SnGe3Si2As8 [Pm]; DFT-PBEsol; mean distance from the As site to its first shell of neighbours 2.448 Å
ZrPtAs2Br2 [Pm, monoclinic]; rVV10; mean distance from the As site to its first shell of neighbours 2.550 Å
As4SeS [Pc, monoclinic]; DFT-PBEsol; mean distance from the As site to its first shell of neighbours 2.893 Å
Sc2As2SeS3Te2, sheet; DFT-PBEsol (remark: doubtful: the result may have an error that comes from the set-up or the analysis); mean distance from the As site to its first shell of neighbours 2.730 Å
AlBAs2 [C2/m, monoclinic]; rev-vdW-DF2; mean distance from the As site to its first shell of neighbours 2.119 Å
AsGa3N2Sb2 [Cm, monoclinic]; DFT-PBEsol; mean distance from the As site to its first shell of neighbours 1.973 Å
GaAlNAs [R3m, rhombohedral]; DFT-PBE (remark: doubtful); mean distance from the As site to its first shell of neighbours 2.004 Å
Al2B2N3As [Cm]; DFT-PBEsol; mean distance from the As site to its first shell of neighbours 2.049 Å
Hf5As5O2 [C2/m, monoclinic]; DFT-PBE; mean distance from the As site to its first shell of neighbours 2.793 Å
AlB2N2As [Cm, monoclinic]; DFT-PBEsol; mean distance from the As site to its first shell of neighbours 2.072 Å
Sr2LaTaAs4 (strontium lanthanum tantalum arsenide) [C2/m, monoclinic]; DFT-PBE; mean distance from the As site to its first shell of neighbours 2.714 Å
SnGeSi4As8 [Pm]; DFT-PBE; mean distance from the As site to its first shell of neighbours 2.462 Å
SnGe3HfSiAs8 [Pm, monoclinic]; DFT-PBE; mean distance from the As site to its first shell of neighbours 2.554 Å